r2SCAN ΔSCF on r2SCAN+rVV10 geometries run on clean (0001) surface of cobalt, surface Co atom (bonded to 9 Co, and to O of the adsorbate; 0.1 Å below the adsorbate-free surface's top heavy atom; one of 2 alike) beside intact adsorbed MoOCl4, coverage = 1.19/nm2 (remark: its lab check passed, but had no case like this; at best metastable, as a reacted form is lower; about the mean of a spin-split line) finished: XPS chemical shift of Co 2p3/2 from the substrate component = -0.04 eV, Co 2p3/2 BE shift from the substrate line (initial-state part only) = -0.07 eV, Co 2p3/2 final-state shift vs. the substrate line = 0.03 eV